DFT results

HSE06 run on tetragonal Li2InGaSe4 (I-42m) finished: average volume per atom = 24.6 A^3/atom
PET-OMat-S (machine-learned potential) run on monoclinic InGaAl4N6 (Cm) finished: Voigt–Reuss–Hill shear modulus = 101.9 GPa, Young's modulus E in the Hill approximation = 255.3 GPa, Poisson's ratio from the Hill-averaged bulk and shear moduli = 0.253, empirical Vickers hardness estimate = 15.38 GPa, isotropic aggregate VP = 8.292 km s⁻¹, aggregate shear-wave velocity VS = 4.768 km s⁻¹
HSE06 run on cubic IrNi3 (Pm-3m) finished: density of states N(E) averaged over approximately EF ± 0.2 eV = 0.805 states/eV per atom
r²SCAN run on orthorhombic Sr2Bi2O7 (Imma) finished: lowest Γ-point phonon frequency excluding acoustic modes (imaginary reported as negative) = 57.54 cm^-1
LDA run on monoclinic Al2C3 (C2/m) (remark: doubtful: it includes the strain energy of another functional's geometry) finished: formation energy per atom = 0.56 eV per atom
HSE12 run on hexagonal vanadium ditelluride (P63mc) finished: magnetic moment = 0.52 μB/atom
LDA run on rhombohedral Rb3WO3F3 (R3), [1-100]–[11-20] shear strain: +1.5% finished: calculated bandgap = 4.48 eV
mBEEF run on hexagonal WV4C5 (P-6m2), in the WMo4C5 lattice finished: density of states N(E) averaged over approximately EF ± 0.2 eV = 0.315 states/eV per atom, spin polarisation near the Fermi level = -1.07 %, largest local magnetic moment (spin contribution) = 1.017 Bohr magnetons
PBEsol run on orthorhombic Li2GeSiS4 (Fmm2) (remark: doubtful) finished: average electron effective mass = 0.66 m_e
r²SCAN run on SnSi7 (I-42m), at 1 GPa finished: lowest Γ-point phonon frequency excluding acoustic modes (imaginary reported as negative) = 115.7 cm^-1, lattice thermal conductivity at 300 K, averaged over x, y and z = 42.95 W m⁻¹ K⁻¹, lattice thermal conductivity κ⊥ (normal to c) at 300 K = 45.19 W m⁻¹ K⁻¹, κL,c(300 K) = 38.48 W m⁻¹ K⁻¹, average lattice thermal conductivity of the isotopically pure crystal at 300 K = 46.95 W m⁻¹ K⁻¹
LDA run on monoclinic Cs2MgZnSTe2 (Cm) finished: mh* (harmonic average over directions) = 0.535 m_e
PBEsol run on tetragonal BaPdTe2 (I-4m2) finished: ρ × λ (directional average) = 28.86 10⁻¹⁶ Ω m², basal-plane ρλ = 26.45 10⁻¹⁶ Ω m², ρλ product along [001] = 35.32 10⁻¹⁶ Ω m², Poisson's ratio from the Hill-averaged bulk and shear moduli = 0.333, isotropic aggregate VP = 3.467 km s⁻¹, aggregate shear-wave velocity VS = 1.736 km s⁻¹
r²SCAN run on monoclinic InGaAl4P2As4 (Cm), +2% equibiaxial strain in (100) finished: lowest Γ-point phonon frequency excluding acoustic modes (imaginary reported as negative) = 72.54 cm^-1, direction-averaged optical dielectric constant = 8.950, long-wavelength refractive index n∞ averaged over polarisation directions = 2.992
PBEsol+D3 run on tetragonal rutile stannic oxide, +2.4% equibiaxial strain in (110) finished: total energy per atom referenced to zero strain = 21.13 meV per atom, half-trace of the in-plane stress tensor (compression negative) = 11.15 GPa
PET-MAD-S 1.6 (machine-learned potential) run on Sc2Zr2SiGe3As4 (Fmm2) finished: Voigt–Reuss–Hill shear modulus = 32.39 GPa, Young's modulus E in the Hill approximation = 86.46 GPa, maximum phonon frequency at Γ (simulation cell) = 257.1 cm^-1, ΔE_mix vs. P4mm ScZrGe2As2 and P4mm ScZrSi2As2 = 2.865 meV per atom, Poisson's ratio from the Hill-averaged bulk and shear moduli = 0.335, isotropic aggregate VP = 4.674 km s⁻¹
PBEsol run on YAlO3 (Pnma) finished: calculated direct gap Eg,dir = 5.696 eV
HSE06 run on tetragonal cadmium sulphide (P42/mnm), -3.6% uniaxial deformation along [110] finished: calculated bandgap = 1.91 eV; vs expt.: unstrained CdS (hexagonal, P63mc): band gap = 2.42 eV
PET-MAD-S 1.6+D3(BJ) (machine-learned potential) run on monoclinic ordered Zn0.5Cd0.5At2 (P2/m) finished: maximum phonon frequency at Γ (simulation cell) = 146.6 cm^-1, ΔE_mix vs. P-3m1 CdAt2 and P-3m1 ZnAt2 = 5.630 meV per atom
BEEF-vdW run on cubic Sc3InO (Pm-3m) finished: density of states N(E) averaged over approximately EF ± 0.2 eV = 0.717 states/eV per atom
r2SCAN+rVV10 run on tetragonal Cd2GeS4 (I-42m) finished: formation energy per atom = -0.69 eV per atom
BEEF-vdW run on trigonal InSiTe3 (P-31m) finished: average volume per atom = 33.9 A^3/atom
HSEsol run on tetragonal NiPtAl2 (I-4m2) finished: lowest Γ-point phonon frequency excluding acoustic modes (imaginary reported as negative) = 145.0 cm^-1
PBEsol run on monoclinic KLa2NbO6 (C2/m), -1.5% equibiaxial strain in (010) finished: lowest Γ-point phonon frequency excluding acoustic modes (imaginary reported as negative) = 96.71 cm^-1
r²SCAN run on CdSnO3 (R3c) finished: mh* (harmonic average over directions) = 2.172 m_e, maximum phonon frequency at Γ (simulation cell) = 711.7 cm^-1
PBEsol run on monoclinic Au2CdSnS3Te (Cm) finished: formation energy per atom = -0.18 eV per atom
PBEsol+D3 run on trigonal Cd3ZnS2Se2 (P3m1) finished: calculated direct gap Eg,dir = 0.661 eV
r²SCAN run on trigonal LaGd2Pb9 (P-3m1) finished: magnetic moment = 1.19 μB/atom
r2SCAN+D4 run on magnesium metasilicate post-perovskite, +1% uniaxial deformation along [010] finished: total energy per atom referenced to zero strain = 1.047 meV per atom, applied uniaxial stress (σ > 0 for tension) = 4.151 GPa
r2SCAN+D3(BJ)-ATM run on La4Sc2O9 (P-3m1) finished: mh* (harmonic average over directions) = 1.763 m_e
PBEsol run on CsAcS2 (R-3m) finished: static dielectric constant ε0 = 12.3
r2SCAN+rVV10 run on rhombohedral Mg2Hg2ZnS5 (R3m), -1.5% equibiaxial strain in (11-20) finished: calculated direct gap Eg,dir = 0.887 eV
LDA run on monoclinic SnCl3 (C2/m) finished: lowest Γ-point phonon frequency excluding acoustic modes (imaginary reported as negative) = 35.01 cm^-1